Na3HO (space group Pm-3m) by r²SCAN → density 1.65 g/cm³, energy above competing phases 110 meV/atom, cohesive energy 2.50 eV/atom
ZrHCl (space group R-3m) by r2SCAN+rVV10 → density 4.66 g/cm³, energy above competing phases 55 meV/atom, cohesive energy 4.50 eV/atom, states at Fermi level 0.27 per eV per atom
rock-salt SrTe (space group Fm-3m) by r²SCAN → density 4.74 g/cm³, cohesive energy 4.07 eV/atom [observed: density = 4.83 g/cm³ (rock-salt), cohesive energy = 660 kJ/mol, or 3.42 eV per atom (heats of formation)]
KBa2WO6H (space group P1) by r²SCAN → density 5.79 g/cm³, cohesive energy 5.44 eV/atom
CaNbO2N (calcium niobium oxynitride) (space group I4cm) by r²SCAN → density 4.78 g/cm³, cohesive energy 6.30 eV/atom
perovskite ScTmO3 by r²SCAN → density 7.31 g/cm³, energy above competing phases 37 meV/atom
BaNb2O6 (barium metaniobate) (space group Pbam) by r²SCAN → density 5.57 g/cm³, cohesive energy 6.67 eV/atom [observed: BaNb2O6 (orthorhombic): density = 5.44 g/cm³ (298 K)]
Rh2BeO4 (space group Pnma) by r²SCAN → density 6.84 g/cm³, energy above competing phases -18 meV/atom, cohesive energy 5.23 eV/atom
sulvanite-type copper tantalum sulfide by r²SCAN → density 5.01 g/cm³, energy above competing phases -64 meV/atom, cohesive energy 4.65 eV/atom
AlPdLiSi (space group F-43m) by r²SCAN → density 5.14 g/cm³, energy above competing phases 145 meV/atom, cohesive energy 3.91 eV/atom, states at Fermi level 0.21 per eV per atom
Hf2CrInSe6 (space group R-3) by r²SCAN → density 5.74 g/cm³, energy above competing phases 33 meV/atom, cohesive energy 4.56 eV/atom
LiAlTe2O6 (space group P3m1) by GGA-PBEsol → density 4.85 g/cm³
ordered Na0.5Li0.5Pb (space group R-3m) by r2SCAN+rVV10 → density 7.18 g/cm³, energy above competing phases 19 meV/atom, cohesive energy 2.50 eV/atom, states at Fermi level 0.11 per eV per atom
Li2Cd2W2O9 (space group P-3c1) by r²SCAN → density 7.04 g/cm³, energy above competing phases 50 meV/atom, cohesive energy 5.20 eV/atom
Cu2SrS2 (space group I4/mmm) by r²SCAN → density 5.20 g/cm³, energy above competing phases 59 meV/atom, cohesive energy 4.16 eV/atom
ordered SnSb0.5As0.5 (space group R-3m) by r2SCAN+rVV10 → density 6.95 g/cm³, energy above competing phases 28 meV/atom, cohesive energy 3.22 eV/atom, states at Fermi level 0.32 per eV per atom
PbTlSeF (space group R3m) by rev-vdW-DF2 → density 8.26 g/cm³
PdAg3 (space group Pm-3m) by r²SCAN → density 10.76 g/cm³, energy above competing phases -1 meV/atom, cohesive energy 3.25 eV/atom, states at Fermi level 0.29 per eV per atom
Cd4KP3 (space group R-3m) by r2SCAN+rVV10 → density 5.02 g/cm³, energy above competing phases -32 meV/atom, cohesive energy 2.40 eV/atom
1T-cobalt ditelluride by r2SCAN+rVV10 → density 7.74 g/cm³, energy above competing phases 21 meV/atom, cohesive energy 3.50 eV/atom, states at Fermi level 0.45 per eV per atom [observed: CoTe2 (marcasite, Pnnm): density = 8 g/cm³ (from X-ray cell), cohesive energy = 3.1 eV per atom (atomization enthalpy at 298 K, emf cell)]
AlPt3NaGe (space group Imm2) by r²SCAN → density 11.28 g/cm³, energy above competing phases 29 meV/atom, cohesive energy 4.96 eV/atom, states at Fermi level 0.22 per eV per atom
Rb2PbF6 (space group P-3m1) by r²SCAN → density 5.20 g/cm³, energy above competing phases -56 meV/atom, cohesive energy 3.70 eV/atom
ZnCdRh (space group P4/mmm) by r²SCAN → density 8.35 g/cm³, energy above competing phases 81 meV/atom, cohesive energy 2.91 eV/atom, states at Fermi level 0.28 per eV per atom
NiHfSb (space group Pnma) by r²SCAN → density 11.42 g/cm³, energy above competing phases 108 meV/atom, cohesive energy 5.06 eV/atom, states at Fermi level 0.48 per eV per atom
Cs3LuGe3O9 (space group Cmcm) by r²SCAN → density 5.07 g/cm³, energy above competing phases 51 meV/atom, cohesive energy 4.90 eV/atom
IrI2Cl (space group C2/m) by r2SCAN+rVV10 → density 6.68 g/cm³, energy above competing phases 17 meV/atom, cohesive energy 3.32 eV/atom
Ga2BeO4 (space group P2_1/m) by r²SCAN → density 4.49 g/cm³, energy above competing phases 55 meV/atom, cohesive energy 5.26 eV/atom
GaPtZr (space group P-62m) by r²SCAN → density 11.20 g/cm³, energy above competing phases 9 meV/atom, cohesive energy 5.81 eV/atom, states at Fermi level 0.21 per eV per atom
TcRe3 (space group Pm-3m) by r²SCAN → density 18.62 g/cm³, energy above competing phases 60 meV/atom, cohesive energy 7.16 eV/atom, states at Fermi level 0.86 per eV per atom
AcPbTe (space group I4/mmm) by r²SCAN → density 8.61 g/cm³, energy above competing phases 69 meV/atom, cohesive energy 4.10 eV/atom, states at Fermi level 0.53 per eV per atom
ZnBeNa2P2 (space group Ibam) by vdW-DF3-opt2 → density 2.97 g/cm³, energy above competing phases 30 meV/atom
In4Au (space group P4/mcc) by r2SCAN+rVV10 → density 8.93 g/cm³, cohesive energy 2.98 eV/atom, states at Fermi level 0.363 per eV per atom